With isotropic Eliashberg theory in r2SCAN, we obtain for Nb2N (space group P-3m1) a superconducting critical temperature Tc (isotropic Migdal–Eliashberg, r2SCAN) of 3.1 K. Experimentally, Nb2N (phase not stated) has a superconducting temperature of 8.6 K.
With isotropic Eliashberg theory in r2SCAN, we obtain for ScPt2Si (space group Pnma) a superconducting critical temperature Tc (isotropic Migdal–Eliashberg, r2SCAN) of 0.0 K.
Calculations on ordered Hf0.5Zr0.5Ru (space group Fm-3m) with isotropic Eliashberg theory in r2SCAN yield a superconducting critical temperature Tc (isotropic Migdal–Eliashberg, r2SCAN) of 0.0 K.
Calculations on Ta4SnC2 (space group Cmcm) with isotropic Eliashberg theory in r2SCAN yield a superconducting critical temperature Tc (isotropic Migdal–Eliashberg, r2SCAN) of 3.1 K.
With isotropic Eliashberg theory in r2SCAN, we obtain for Y6N5F (space group C2/m) a superconducting critical temperature Tc (isotropic Migdal–Eliashberg, r2SCAN) of 0.0 K.
With isotropic Eliashberg theory in r2SCAN, we obtain for HfSi2 (space group P6222) a superconducting critical temperature Tc (isotropic Migdal–Eliashberg, r2SCAN) of 0.8 K.
With isotropic Eliashberg theory in r2SCAN, we obtain for TiSn2 (space group Fddd) a superconducting critical temperature Tc (isotropic Migdal–Eliashberg, r2SCAN) of 2.8 K.
With isotropic Eliashberg theory in r2SCAN, we obtain for ThNbSi3 (space group P63/mmc) a superconducting critical temperature Tc (isotropic Migdal–Eliashberg, r2SCAN) of 0.0 K.